Calculated properties

* orthorhombic Ge$_{2}$Ru$_{2}$Sr (Fddd): r2SCAN electronic DOS at the Fermi energy 0.20 per eV per atom
* hexagonal NiP$_{2}$Zr$_{2}$ (P6$_{3}$/mmc): r2SCAN electronic DOS at the Fermi energy 0.15 per eV per atom
* CeCo4B4-type DyRh₄B₄: r2SCAN electronic DOS at the Fermi energy 0.47 per eV per atom
* tetragonal In$_{5}$PdTi$_{4}$ (P4/mmm): r2SCAN electronic DOS at the Fermi energy 0.54 per eV per atom
* monoclinic Al$_{3}$Si$_{2}$Tm$_{2}$ (C2/m): r2SCAN electronic DOS at the Fermi energy 0.26 per eV per atom
* orthorhombic Cu$_{5}$Pt$_{6}$Ta (Cmmm): r2SCAN electronic DOS at the Fermi energy 0.33 per eV per atom
* orthorhombic LaNi$_{5}$Si$_{3}$ (Cmcm): r2SCAN electronic DOS at the Fermi energy 0.42 per eV per atom
* tetragonal La$_{2}$Ni$_{3}$PtSn$_{4}$ (P$\bar{4}$m2): r2SCAN electronic DOS at the Fermi energy 0.61 per eV per atom
* tetragonal BaNiSn$_{3}$ (I4mm): r2SCAN electronic DOS at the Fermi energy 0.38 per eV per atom
* Zr5Co4Ru (P4/mmm): r2SCAN electronic DOS at the Fermi energy 0.53 per eV per atom
* tetragonal AuPt$_{6}$V (P4/mmm): r2SCAN electronic DOS at the Fermi energy 1.05 per eV per atom
* monoclinic Cu$_{2}$Na$_{2}$Te$_{4}$U (C2/m): r²SCAN+rVV10 electronic DOS at the Fermi energy 0.26 per eV per atom
* rhombohedral NpS$_{8}$Tl$_{3}$U$_{3}$ (R$\bar{3}$m): r²SCAN+rVV10 electronic DOS at the Fermi energy 0.23 per eV per atom
* trigonal Cl$_{9}$Cs$_{3}$Mn$_{2}$Rb (P$\bar{3}$m1): r²SCAN+U+rVV10 electronic DOS at the Fermi energy 0.19 per eV per atom
* tetragonal Al$_{7}$SiSr$_{2}$ (P$\bar{4}$m2): r2SCAN electronic DOS at the Fermi energy 0.24 per eV per atom
* tetragonal B$_{2}$GaRh$_{5}$Sc$_{2}$ (P4/mbm): r2SCAN electronic DOS at the Fermi energy 0.25 per eV per atom
* hexagonal LaPd$_{4}$Sn$_{2}$Y (P$\bar{6}$m2): r2SCAN electronic DOS at the Fermi energy 0.52 per eV per atom
* hexagonal Ge$_{2}$Sn$_{4}$V$_{6}$Y (P6/mmm): r2SCAN electronic DOS at the Fermi energy 0.46 per eV per atom
* LiYbGaF6 (P-31c): r2SCAN electronic DOS at the Fermi energy 0.34 per eV per atom
* orthorhombic Al$_{4}$AuSr (Cmcm): r2SCAN electronic DOS at the Fermi energy 0.27 per eV per atom
* tetragonal AgCa$_{2}$Cu$_{3}$Sn$_{4}$ (P$\bar{4}$m2): r2SCAN electronic DOS at the Fermi energy 0.36 per eV per atom
* hexagonal AuGaMg (P$\bar{6}$2m): r2SCAN electronic DOS at the Fermi energy 0.27 per eV per atom
* monoclinic CNSc$_{4}$ (P2/m): r2SCAN electronic DOS at the Fermi energy 0.63 per eV per atom
* tetragonal InSr$_{3}$ (P4/mmm): r2SCAN electronic DOS at the Fermi energy 0.72 per eV per atom
* rhombohedral P$_{2}$TiY (R$\bar{3}$m): r2SCAN electronic DOS at the Fermi energy 0.49 per eV per atom
* tetragonal CuFe$_{2}$PdPt$_{4}$ (P4mm): r2SCAN electronic DOS at the Fermi energy 0.72 per eV per atom
* tetragonal ScTi$_{4}$Zn$_{5}$ (P4/mmm): r2SCAN electronic DOS at the Fermi energy 0.36 per eV per atom
* tetragonal Ba$_{10}$MnO$_{20}$Ru$_{4}$ (I4/mmm): r²SCAN+U electronic DOS at the Fermi energy 0.32 per eV per atom
* orthorhombic AgAl$_{5}$ (Pmmm): r2SCAN electronic DOS at the Fermi energy 0.36 per eV per atom
* MgIr2In4 (R-3m): r2SCAN electronic DOS at the Fermi energy 0.42 per eV per atom
* BaCa4Ag2 (P21/m): r2SCAN electronic DOS at the Fermi energy 0.85 per eV per atom
* filled skutterudite Ge$_{12}$Pt$_{4}$Sr: r2SCAN electronic DOS at the Fermi energy 0.49 per eV per atom